First-principles data

* the aqueous cleavage of the Ge-Ge bond of Ge(GeH3)(OH)2-GeH3 (a cluster model of germanium) by HF2⁻, 1 further explicit water, etchant at 1 mol/L, associative path: PBE0-D3(BJ)/SMD//B3LYP-D4 (remark: this method missed its lab check; the change with temperature is unreliable; with so few waters the barrier may be far off; ωB97M-V's barriers for Ge and SiGe are far above those from measured etch rates) log10 of the per-bond transition state theory rate in s⁻¹ at 80 °C in 1 M etchant -5.2
* AlN(10-10) with 1 ML of NH2 on Al and 1 ML of H on N (1 ML = one per top-layer atom of that element), Al atom (bonded to 2 C and Cl, and to N of the surface) of intact adsorbed AlMe2Cl, coverage 1.08 per nm²: r2SCAN ΔSCF on r2SCAN+rVV10 geometries (remark: its lab check passed, but had no case like this; its calibration, in a metal, may not carry over) Al 2p3/2 core ionization energy (relative to the vacuum level of the surface with no adsorbate, calibrated using one experimental peak) 77.35 eV
* (101)-oriented alpha-cristobalite SiO2 with 4.9 Q3 Si-OH surface sites per nm², band of the O-H stretch of hydrogen-bonded OH bonded to Si (mixed with the antisymmetric C-H stretch of CH3 bonded to N; C-H stretch of CH3 bonded to N; the lower in wavenumber of 2 such; one mode per cell) at the reacting site after the step O-H* + Mo(NMe2)4 → O-Mo(NMe2)3* + HNMe2, 1.6 nm² cell: r2SCAN+rVV10 (remark: not checked against measurements; the product may have lower forms) integrated IR absorption intensity per cell, polarised along the surface normal 360 km/mol
* amorphous 2:1:3 indium-gallium-zinc oxide, In atom (with a share of the trapped electrons; neighbours O at 2.23, 2.31 and 2.32 Å; nearest metal Zn at 3.07 Å; 4.09 Å from the defect) at interstitial H (charge -1; as a hydroxyl; nearest metals Zn at 2.3 Å, In at 2.5 Å, Zn at 2.6 Å, In at 2.8 Å and In at 2.8 Å): r²SCAN (remark: a learned potential made the glass; it may ionize in a larger cell; metals trap two of the electrons, and in HSE06 such forms are almost never as stable as charge +1) excess s-electron population in the atomic sphere over that of the same atom in the absence of the defect 0.31
* gaseous YH(NEtMe)2, name: bis(ethylmethylamido)hydridoyttrium: ωB97X-D3(BJ) Y(center)–H(ligand) distance 2.033 Å, shortest distance from the central yttrium atom to a ligand nitrogen atom 2.133 Å, center-to-ligand d_max(Y–N) 2.138 Å, H-Y-N bond angle (min.) 117 deg, θ_max(H–Y–N) 118 deg, angle subtended at Y by two N atoms 125 deg
* IrO2 (space group P42/mnm), Bi on Ir's site, rich limits set by the pure elements or spontaneous vacancies, ignoring other compounds: PBEsol on r2SCAN geometries (remark: not checked against measurements) solution energy of Bi under Ir-rich conditions, relative to bulk Bi 0.82 eV, solution energy of Bi under O-rich conditions, relative to bulk Bi -1.84 eV
* HfN (space group Fm-3m), Sn on Hf's site, rich limits set by the pure elements or spontaneous vacancies, ignoring other compounds: PBEsol on r2SCAN geometries (remark: not checked against measurements) solution energy of Sn under Hf-rich conditions, relative to bulk Sn 6.13 eV, solution energy of Sn under N-rich conditions, relative to bulk Sn 4.23 eV
* pristine rutile SnO2(110), reaction Sn(OiPr)3* + iPrOH(g) → Sn(OiPr)4* + H* (on O) at a top Sn atom (originally bonded to 5 O), 1.29 nm² cell: HSE06-D3(BJ)//r2SCAN+rVV10 (remark: not checked against measurements; a state may be metastable; sensitive to the slab's thickness) reaction energy of ligand uptake -0.86 eV
* ordinary Hf-O bond near the o-phase Hf0.5Zr0.5O2(100)/a-Al2O3 interface, 0.0 Å into the amorphous Al2O3 from interface 1, total charge 0, reaction: among the atoms of Hf-O + H2O, a step that breaks Al-O, Al-O, Al-O and O-H and forms Zr-O, Hf-O, Al-O, Al-O, Al-O and O-H: r²SCAN (remark: one path at one site in one model; a more direct path may be much lower; not checked against measurements) relative energy of the transition state (zero: separated neutral site and H2O gas molecule) 0.89 eV
* α-In2Se3-type GaInSSe2 monolayer, atomic planes Se/Ga/S/In/Se from bottom to top, the polar form is the one with its fourfold metal below, in a form with the polarity reversed, on its own relaxed lattice: PBEsol (remark: not checked against measurements) energy measured from that of the polar configuration 472.09 meV per 5-atom cell
* PH3(ads) on Rh(100): detailed balance with unit sticking on RPBE//rev-vdW-DF2 (remark: the same calculation in rev-vdW-DF2 missed its lab check on binding energies) log10 of the thermal desorption rate constant k_des in s⁻¹ at 200 °C 3.6, log10 of the thermal desorption rate constant k_des in s⁻¹ at 300 °C 5.5, log10 of the thermal desorption rate constant k_des in s⁻¹ at 400 °C 6.9
* PbF2 bulk (space group Fm-3m), etch reaction PbF2(s) + HCOOH(g) → PbF(HCOO)(g) + HF(g): ωB97M-V//r2SCAN+rVV10 (remark: only r2SCAN+rVV10 has a lab check's verdict) energy of the overall reaction per atom removed 2.26 eV
* tungstenite (tungsten disulfide) (space group #194), H in an interstitial position (H_i), net spin 0 μB at charge +1 and 1 μB at charge 0, in a metastable form at charge +1: DD-r2SCAN (remark: one vibration describes it poorly; such barriers missed their lab check, and real ones can be far lower) classical h⁺ capture barrier (CCD curve crossing, q_initial = 0) 0.22 eV
* a-In-Ga-O (cation ratio In:Ga = 3:1), In atom (bonded to 5 O; to 6 O without the defect; 2.16 Å from the defect) at an O vacancy (charge 0; the missing O was bonded to 4 In; nearest metals In at 1.5 Å, In at 2.2 Å, In at 2.2 Å, In at 2.5 Å and In at 3.7 Å): HSE06 on r2SCAN geometries (remark: such values missed their lab check, which had only other elements; a learned potential made the glass; the sign means little, as η is near 1) ¹¹⁵In quadrupole coupling C_Q (eQV_zz/h) -82 MHz
* aqueous equilibrium [Ag(C2H3O2)(H2O)2] + C2H3O2⁻ ⇌ [Ag(C2H3O2)2]⁻ + 2 H2O, ligand, in any protonation state: acetate: DLPNO-CCSD(T)/CBS//B3LYP-D4 plus ωB97M-V/SMD solvation with no outer waters (remark: the same calculation in ωB97M-V/SMD missed its lab check; the method's mean absolute error on like measurements is 9.5 log units) log₁₀ K_bind (25 °C) 6.6
* heavily doped InSb (F-43m) with 3.12% substitution of In by Mg ([Mg] = 4.5×10²⁰ cm⁻³), periodic array of neutral dopants, at the undoped r2SCAN+rVV10 lattice, no spin-orbit coupling: HSE06 on r2SCAN geometries (remark: not checked against measurements) Fermi velocity relative to that of the undoped band, corrected for supercell zone folding 0.98, unfolded spectral weight at the Fermi level 99 %, Mg character of the band at the Fermi surface 0.2 %, contribution of the replaced host atom to the band at the Fermi surface before doping 0.6 %
* 4H-silicon carbide, Mg–B complex (MgSi–BC), on the quasi-cubic site of C and the quasi-cubic site of Si, net spin 1 μB at charge -2 and 0 μB at charge -3: DD-r2SCAN (remark: the pair isn't bound at some charges) (−2/−3) thermodynamic transition level above the valence band edge 3.26 eV, (−2/−3) thermodynamic transition level below the conduction band edge 0.24 eV
* O vacancy near the interface of SiO2 on polar GaN surfaces, 1.8 Å into the amorphous SiO2 from interface 2, the N face, (000-1), of GaN against SiO2, total charge +1, reaction: H in the O vacancy → the vacancy + H on a nearby anion: HSE06 (remark: one path at one site in one model; not checked against measurements) Ea,fwd 1.38 eV, reverse energy barrier 0.98 eV, reaction energy (negative = exothermic) 0.40 eV
* rocksalt SrO with 1 Sr replaced by Mg in a supercell of 16 formula units, stress-free: r2SCAN+rVV10 (remark: not checked against measurements) mixing enthalpy at 0 K relative to 0.937 rock-salt SrO + 0.063 rock-salt MgO 100.0 meV per formula unit
* amorphous InGaZnO4 with 6.9 OH per nm², band of the rock of CH3 bonded to Si (mixed with the antisymmetric Si-C stretch of CH3 bonded to Si; the 2nd highest in wavenumber of 3 such; 2 modes per cell) at the reacting site after the step O-H* + SiMe3(NMe2) → O-SiMe3* + HNMe2, 1.2 nm² cell: r2SCAN+rVV10 (remark: one small patch, and a learned potential made the glass; the product may have lower forms) proportion of the band due to the named motion 63 %
* the reaction Ru(cymene)(chd)* → Ru(cyclo[C(CH(CH2)(CH3))CHCHC(CH3)CHCH])(chd)* + H* on Ru(10-15) precovered with 5.9 NH per nm², 1.69 nm² cell, chd: 1,3-cyclohexadiene, cymene: p-cymene: harmonic transition-state theory on optB88-vdW//rev-vdW-DF2 (remark: the same calculation in rev-vdW-DF2 missed its lab check on clean surfaces' barriers; the layer rearranges into a higher form than its reference, and a lower one may exist; an adsorbate's ring lies on the surface, and has nearly left its metal; an adsorbed state may be short-lived; the search may have missed a lower arrangement of the layer; a lower path, on which other bonds change too, may exist; may be too fast, as any rise to the separated fragments isn't counted) decadic logarithm of the forward rate coefficient in s⁻¹ at 200 °C 2.3, decadic logarithm of the forward rate coefficient in s⁻¹ at 300 °C 4.1, decadic logarithm of the forward rate coefficient in s⁻¹ at 400 °C 5.3
* amorphous In-Zn oxide (In:Zn = 5:1), O atom (bonded to 3 In and 1 Zn; 3.47 Å from the defect) at two interstitial H from a split H2 (charge 0; as one H on metal and a hydroxyl; the metals nearest to either H are In at 1.8 Å, Zn at 2.3 Å, Zn at 2.4 Å, In at 2.8 Å and In at 2.8 Å): LAK on r2SCAN geometries (remark: such values missed their lab check; a learned potential made the glass; the sign means little, as η is near 1) electric quadrupole coupling constant C_Q of the O-17 nucleus -1.28 MHz
* α-aluminum fluoride (space group #167), Nb on the Al site (NbAl): HSE06 full width at half maximum of the emission band at room temperature for hole capture at charge 0 0.84 eV
* monoclinic hafnium oxide, F in an interstitial position (F_i), charge -1, no free-carrier scattering, averaged over directions: HSE06 (partly with r2SCAN force constants) + T-matrix and Boltzmann transport (remark: the same calculation in r2SCAN missed its lab check on dopants that give free carriers; the defect's scattering is probably a little low; the host's anharmonic force constants fit less well than usual) defect concentration nd that lowers κL by 10% at room temperature 4.3e+19 cm⁻³, defect concentration nd that lowers κL by 50% at room temperature 7e+20 cm⁻³